formula, space group, system, functional, result
caesium guanidinate, Pnma, "C 1s level, reference: graphite, in space group 194", DFT-r2SCAN, binding energy below the valence band edge 286.28 eV; core-level binding energy shift 1.88 eV; initial-state term of the binding energy shift ΔE_B 0.44 eV; screening contribution to the core-level shift 1.44 eV
stibnite diantimony trisulfide, -, Sb 3d5/2 level, DFT-HSE06, binding energy below the valence band edge 525.83 eV
ordered Mg0.125Cd0.875Te, F-43m, "Mg 2p level, reference: magnesium, in space group 194", DFT-r2SCAN, binding energy below the valence band edge 49.89 eV; core-level binding energy shift 0.39 eV; initial-state term of the binding energy shift ΔE_B -0.52 eV; screening contribution to the core-level shift 0.91 eV
LiNbO3-type lithium metatantalate, -, "Ta 4f level, reference: tantalum, in space group 229", DFT-r2SCAN, binding energy below the valence band edge 23.22 eV; core-level binding energy shift 1.62 eV; initial-state term of the binding energy shift ΔE_B -0.27 eV; screening contribution to the core-level shift 1.88 eV
BaZrO3, I4/mcm, "Ba 3d core level, reference: barium, in space group 229", DFT-r2SCAN, binding energy below the valence band edge 778.11 eV; core-level binding energy shift -2.39 eV; initial-state term of the binding energy shift ΔE_B -4.21 eV; screening contribution to the core-level shift 1.82 eV
Sr2PtIrO6, C2/m, "Pt 4f level, reference: platinum, in space group 225", DFT-r2SCAN, binding energy below the valence band edge 71.96 eV; core-level binding energy shift 0.89 eV; initial-state term of the binding energy shift ΔE_B -0.01 eV; screening contribution to the core-level shift 0.90 eV
stannite-type Cu2CdSnTe4, -, Sn 3d5/2 level, DFT-HSE06, binding energy below the valence band edge 483.18 eV
Mg3Ge6Sb8, P4332, Mg 2p3/2 level, DFT-HSE06, binding energy below the valence band edge 49.54 eV
lanthanum heptatantalate, P-6c2, O 1s level, DFT-HSE06, binding energy below the valence band edge 526.54 eV
Bi4As2Se3, P-3m1, Bi 4f7/2 core level, DFT-HSE06, binding energy below the valence band edge 156.01 eV
α-NbO2, I41/a, O 1s core level, DFT-HSE06, binding energy below the valence band edge 529.10 eV
strontium fluoroapatite, P63/m, "O 1s level, reference: IrO2, in space group 136", DFT-r2SCAN, binding energy below the valence band edge 528.93 eV; core-level binding energy shift -1.07 eV; initial-state term of the binding energy shift ΔE_B -3.87 eV; screening contribution to the core-level shift 2.80 eV
ordered W0.75Mo0.25S2, P-6m2, "W 4f level, reference: tungsten, in space group 229", DFT-r2SCAN, binding energy below the valence band edge 32.24 eV; core-level binding energy shift 0.84 eV; initial-state term of the binding energy shift ΔE_B 0.58 eV; screening contribution to the core-level shift 0.26 eV
bismuth oxyselenide, I4/mmm, "O 1s level, reference: IrO2, in space group 136", DFT-r2SCAN, binding energy below the valence band edge 528.96 eV; core-level binding energy shift -1.04 eV; initial-state term of the binding energy shift ΔE_B -1.47 eV; screening contribution to the core-level shift 0.43 eV
CrVO4-type ferric orthophosphate, -, P 2p3/2 level, r2SCAN+U, binding energy below the valence band edge 132.64 eV
cadmium diarsenide, I4122, "As 3d level, reference: arsenic, in space group 166", DFT-r2SCAN, binding energy below the valence band edge 40.50 eV; core-level binding energy shift -1.20 eV; initial-state term of the binding energy shift ΔE_B -1.36 eV; screening contribution to the core-level shift 0.16 eV